First-principles data

DFT (PBEsol) predicts that trigonal O8 Sr1 Ti1 V2 in P3̄m1 ((112̄0) biaxial strain, ε = +2.4%) has a volume of 14.9 Å³/atom.
hybrid DFT (HSE06) gives cubic Ca3 Ge1 O5 in P4̄3m a volume of 14.4 Å³/atom.